## K6O2S (P-31m)
MVS results
CBM effective mass: 0.46 m₀

## Co$_2$FeSi (Fm-3m, #225), uniaxial strain ∥ [001]: -2.4%
OFR2 results
volume per atom: 10.7 Å³/atom

## Ti$_4$N (Pm-3m, #221)
DFT-HSE06 results
remark: doubtful: it includes the strain energy of another functional's geometry
formation energy per atom: -0.80 eV atom⁻¹

## Cs$_2$Mg$_2$Si$_2$O$_7$ (P-31m, #162)
DFT-PBEsol results
total (electronic + ionic) dielectric constant: 10.6

## Ti$_2$V$_3$Mn (R-3m, #166)
HISS results
calculated E$_g$: 0.00 eV

## BeTe (F-43m, #216), uniaxial strain ∥ [110]: -2.25%
DFT-r2SCAN results
mass per unit volume: 5.067 g/cc
average distance from each atom to its closest neighbor: 2.431 Å
shortest center-to-vertex distance in the Be coordination polyhedron: 2.431 Å
maximum distance from Be to its first-shell neighbors: 2.451 Å
mean transverse strain ε$_{trans}$: 0.445 %
experiment: unstrained BeTe (zincblende, F-43m): density = 5.09 g/cm³ (calculated density)

## AgCuTlInTe$_4$ (I-4, #82)
PET-OMat-S (machine-learned potential) results
formation energy per atom: -0.21 eV atom⁻¹

## Zr$_3$BN (R32, #155), at the lattice parameters of Zr$_3$CN
DFT (LDA) results
DOS near E$_F$ (about ±0.2 eV): 0.541 states/eV per atom

## Na3InI2Cl4 (P-1), +2% biaxial strain in the (001) plane
DFT-HSE06 results
a: 7.392 Å
lattice constant b: 7.448 Å
cell parameter along the c axis: 7.360 Å
mass per unit volume: 3.125 g/cc
average distance from each atom to its closest neighbor: 2.715 Å
shortest center-to-vertex distance in the Cl coordination polyhedron: 2.577 Å

## InGa$_3$Al$_2$Sb$_6$ (Pmm2, #25)
PET-OMAD-S+D3(BJ) (machine-learned potential) results
formation energy per atom: -0.03 eV atom⁻¹

## HfZr2WN4 (Pmm2)
SevenNet-0 (machine-learned potential) results
volume per atom: 11.5 Å³/atom

## MnTe$_2$ (P-3m1, #164), at the lattice parameters of VTe$_2$
r2SCAN+rVV10 results
net magnetization: 1.04 μ_B/atom

## NaIn$_2$BiI$_6$ (R3, #146)
vdW-DF3-opt2 results
remark: doubtful
CBM effective mass: 0.77 m₀

## Mo$_4$CuGa (I422, #97), at the lattice parameters of Ta$_4$CuGa
TPSS results
DOS near E$_F$ (about ±0.2 eV): 0.705 states/eV per atom

## LiVF$_6$ (Fm-3m, #225)
RPA@r2SCAN results
formation energy per atom: -2.77 eV atom⁻¹

## CsK2Cu3As2 (R-3m), at 4 GPa
DFT-r2SCAN results
volume per atom: 23.2 Å³/atom

## Ca3GeO (Imma), +2.25% biaxial strain in the (001) plane
MACE-MPA-0+D3(BJ) (machine-learned potential) results
elastic strain energy: 8.701 meV per atom
⟨σ$_∥$⟩ (tension positive): 2.876 GPa

## Co$_4$GaAl$_3$ (Pmmm, #47)
DFT-PBEsol results
DOS near E$_F$ (about ±0.4 eV): 0.533 states/eV per atom
VRH shear modulus G: 113.7 GPa
Young's modulus E in the Hill approximation: 286.0 GPa
ν$_{VRH}$: 0.257
longitudinal sound speed in the polycrystalline material: 7.000 km s⁻¹
transverse acoustic velocity v$_T$ in polycrystalline form: 4.001 km s⁻¹

## K$_4$ZnSb$_2$ (R-3m, #166)
r2SCAN+D3(BJ) results
formation energy per atom: -0.55 eV atom⁻¹

## In$_2$Al$_4$P$_3$As$_3$ (P3m1, #156)
r2SCAN+D4 results
total (electronic + ionic) dielectric constant: 10.7

## TiRh2Al3 (P4/mmm)
DFT-PBEsol results
frequency of the lowest Γ-point optical mode (negative values denote imaginary frequencies): 116.6 cm⁻¹
ρ$_{ph}$(300 K) in the ab plane: 16.47 micro-ohm cm
c-axis electron-phonon resistivity at 300 K: 19.22 micro-ohm cm
electron-phonon mass enhancement parameter λ: 0.214
electronic mean free path at T = 300 K: 10.96 nm

## Y$_3$Lu$_3$WO$_{12}$ (R3, #146)
BLYP results
remark: doubtful: it includes the strain energy of another functional's geometry
formation energy per atom: -3.49 eV atom⁻¹

## SnBr$_2$I$_2$ (C2/c, #15), at a pressure of 1.5 GPa
rVV10 results
calculated smallest direct gap: 1.348 eV

## In$_4$GaBSb$_6$ (C222, #21)
DFT-r2SCAN results
DOS near E$_F$ (about ±0.4 eV): 0.058 states/eV per atom

## Mg2Zn2SSe3 (P3m1)
DFT-r2SCAN results
volume per atom: 23.6 Å³/atom

## CsZnGaF$_6$ (P312, #149), at the lattice parameters of CsZnAlF$_6$
SCAN+rVV10 results
calculated smallest direct gap: 5.674 eV

## Al$_2$Zr$_2$O$_7$ (Fd-3m, #227)
DFT-PBEsol results
remark: without LO-TO splitting
highest-frequency Γ mode without LO–TO splitting: 780 cm⁻¹

## Ba$_4$H$_4$At$_3$Cl (I4mm, #107)
DFT-PBEsol results
total (electronic + ionic) dielectric constant: 10.3

## L12 Pd$_3$Sn, biaxial ε$_∥$ = +3%, (110) plane
MACE-MPA-0 (machine-learned potential) results
elastic strain energy: 21.97 meV per atom
⟨σ$_∥$⟩ (tension positive): 6.871 GPa

## LiVSeS$_2$ (Cm, #8)
M11 results
calculated E$_g$: 6.30 eV

## Ag$_2$ZrF$_6$ (P-31m, #162)
DFT-PBEsol results
volume per atom: 15.6 Å³/atom

## MgScCuZn (F-43m, #216)
DFT-PBEsol results
elastic stiffness c44: 68.34 GPa
Drude plasma energy ħω_p averaged over directions: 5.232 eV
ρ$_{0λ}$ averaged over transport directions: 11.02 10⁻¹⁶ Ω m²
ν$_{VRH}$: 0.265
longitudinal sound speed in the polycrystalline material: 5.309 km s⁻¹
transverse acoustic velocity v$_T$ in polycrystalline form: 3.002 km s⁻¹